InGaCrAlO6 (R3, no. 146) by LDA (remark: doubtful: it includes the strain energy of another functional's geometry) => energy of mixing from In2CrAlO6 and Ga2CrAlO6 in the R3 structure 14.92 meV/atom